Computed values

Crystal & Space group & Method & Result \\
\hline
Tl2Se2O5 & P1, no. 1 & r2SCAN with spin–orbit coupling & energy separation of the spin-split valence bands 21 meV; conduction-band spin splitting Δ_c 100 meV \\
HfNpSr2O6 & C2/m, no. 12 & r2SCAN+U & calculated direct band gap 2.64 eV; calculated energy gap including spin-orbit interaction 2.52 eV \\
Sr3Sn2N2 & P21/m & r2SCAN+rVV10 & interband ε_2 at 3 eV 7.3; interband ε_2 at 5 eV 6.0 \\
Bi3Pd12Ca & P4/mmm, no. 123 & DFT-r2SCAN & average Ca Bader charge 1.33 e; average Pd Bader charge -0.28 e; average Bi Bader charge 0.70 e \\